| compound | symmetry | functional | result |
|---|---|---|---|
| Lu₃Ni₆Si₂ | Im3̄m | r2SCAN | net magnetic moment μ 0.00 μ_B/atom |
| As₂Cr₂Sr | I4/mmm | r2SCAN | ρ_calc 5.43 g/cm^3; cohesive energy per atom 3.61 eV atom⁻¹; density of states at the Fermi level 0.51 per eV per atom |